DFT results

compound	space group	case	method	remark	result
W8Mo	I4/mmm	(110) surface, 20.0 Å film	DFT-PBEsol	-	calculated VBM–CBM gap 0.00 eV
Au3Ag2In2	C2/m	(100) surface, 5.9 Å film	DFT-r2SCAN	-	electron work function 4.24 eV
BaSrS2O8	P-3m1	Cl substituting for O (1-fold site), 1 in 24	DFT-r2SCAN	-	M_tot per cell 1 μ_B; maximum local spin moment 0.249 μ_B
Ge3Si2	I41/amd, No. 141	neutral Ge-site vacancy (VGe) (next to 4 Ge), 30-atom supercell, Si-rich conditions	DFT-PBEsol	-	formation energy E_f 2.65 eV
Sn5CdSe6	C2/m, No. 12	-	B1WC	-	calculated VBM–CBM gap 0.58 eV
IrRh6Pd	P4/mmm, No. 123	Cu replacing Pd (CuPd), site fraction 1/4	vdW-DF3-opt1	-	near-Fermi-level density of states (DOS, window half-width ≈ 0.4 eV) 1.308 states/eV per atom
CsRbPdSe2	Imm2	(010) surface, 15.2 Å film	DFT-r2SCAN	-	calculated VBM–CBM gap 0.64 eV
Mg2HfPt3	P-3m1, No. 164	-	DFT-HSE06	-	near-Fermi-level density of states (DOS, window half-width ≈ 0.4 eV) 0.386 states/eV per atom
Sn3Ge2S2Se8	Cm, No. 8	freestanding sheet, 1L	rVV10	doubtful: the gap is so narrow that the bands may be inverted	directional harmonic mean hole mass ⟨1/mh*⟩⁻¹ 0.417 mₑ
SrCr2As2	I4/mmm, No. 139	neutral Cr-site vacancy (VCr), simulation box of 25 atoms	OFR2	not the ground state	near-Fermi-level density of states (DOS, window half-width ≈ 0.4 eV) 0.632 states/eV per atom; spin polarization P close to the Fermi level 0.30 %; M_tot per cell 21.23 μ_B; maximum local spin moment 2.621 μ_B
Sc2NS(11-20) surface	P63/mmc, No. 194	film 5.0 angstroms in thickness	DFT-r2SCAN	-	electron work function 2.64 eV
AuAg2In(100) surface	I-4m2, No. 119	film 4.2 angstroms in thickness	WC	-	electron work function 4.33 eV
Ba8Mg4AsO11	C2, No. 5	-	DFT-r2SCAN	-	lattice parameter a 6.126 Å; length of lattice vector b 11.35 Å; lattice parameter c 13.37 Å
MgZn2-type HfFe2	-	-	PBEsol+DMFT	-	long-time d-shell moment in the paramagnet (maximum over sites) 0.736 μ_B; largest unscreened (instantaneous) d-shell local moment 1.932 μ_B
Y4Pd2Ag	R-3m	(10-11) surface, 4.2 Å film	PET-OMat-S (machine-learned potential)	-	surface energy per unit area 0.86 J/m2
NaRuO2	Pnnm, No. 58	-	DFT-PBEsol	-	near-Fermi-level density of states (DOS, window half-width ≈ 0.4 eV) 0.588 states/eV per atom
Mg4La5Ag	P4/mmm, No. 123	-	vdW-DF2	-	near-Fermi-level density of states (DOS, window half-width ≈ 0.4 eV) 1.091 states/eV per atom
Bi2PoSe2	R3m	-	rVV10	-	arithmetic mean of the Voigt and Reuss shear moduli 21.58 GPa; Hill Young's modulus EH 54.87 GPa; second-order elastic constant C11 77.68 GPa; second-order elastic constant C12 22.99 GPa; second-order elastic constant C13 28.10 GPa
Pd5Cu2Sb	I4/mmm	(100) surface, 10.1 Å film	DFT-PBEsol	-	near-Fermi-level density of states (DOS, window half-width ≈ 0.2 eV) 0.476 states/eV per atom
Cu3ScIn2O6	C2/m, No. 12	-	DFT-PBEsol	doubtful	directional harmonic mean hole mass ⟨1/mh*⟩⁻¹ 2.813 mₑ
TaNbMo4P6	P-6m2, No. 187	neutral antisite Mo on the Nb sublattice (MoNb), simulation box of 48 atoms	r²SCAN+SOC	-	near-Fermi-level density of states (DOS, window half-width ≈ 0.4 eV) 0.417 states/eV per atom
La2Au4AgGa3	C222, No. 21	Si replacing Ga (SiGa) (4-fold site), site fraction 1/9	r²SCAN+SOC	-	near-Fermi-level density of states (DOS, window half-width ≈ 0.4 eV) 0.495 states/eV per atom
Cd2Hg2STe3	Cm, No. 8	As replacing Te (AsTe) (site 1 of 3), with 8.33% arsenic	DFT-r2SCAN	-	lattice parameter a 14.95 Å; length of lattice vector b 4.504 Å; lattice parameter c 7.780 Å; avg. dopant–NN distance (4 neighbors) 2.573 Å; relative change in volume per atom -1.758 %
TiNbSi4(100) surface	C2/m, No. 12	film 13.6 angstroms in thickness	DFT-PBEsol	-	surface energy per unit area 1.76 J/m2
orthorhombic indium(II) sulfide	Pnnm, No. 58	Re replacing In (ReIn), site fraction 1/16	DFT-PBEsol	-	lattice parameter a 3.925 Å; length of lattice vector b 11.29 Å; lattice parameter c 3.923 Å; avg. dopant–NN distance (4 neighbors) 2.372 Å; relative change in volume per atom -5.715 %
LaCu2GaSn	P4/nmm, No. 129	-	DFT-PBEsol	-	mean atomic volume 19.3 Å³ per atom
PtNi6(11-20) surface	R-3m, No. 166	film 6.4 angstroms in thickness	DFT-PBEsol	-	surface energy per unit area 2.42 J/m2
NbNi3	Fmmm, No. 69	-	DFT-r2SCAN	-	near-Fermi-level density of states (DOS, window half-width ≈ 0.4 eV) 0.484 states/eV per atom
Ti3VTe6	R-3, No. 148	-	DFT-HSE06	doubtful	maximum local spin moment 2.369 μ_B
RhPt3Sb8	R-3, No. 148	-	PET-OMat-S (machine-learned potential)	-	second-order elastic constant C44 54.49 GPa; Poisson's ratio νH in the Hill approximation 0.297; isotropic aggregate VP 4.170 km/s; transverse elastic wave velocity in the polycrystal 2.242 km/s; elastic-constant Debye temperature TD 261.7 K
ScGaAl	Pnma, No. 62	-	DFT-HSE06	-	calculated VBM–CBM gap 0.00 eV
Mg3Ga	Cmcm, No. 63	-	DFT-r2SCAN	-	near-Fermi-level density of states (DOS, window half-width ≈ 0.4 eV) 0.292 states/eV per atom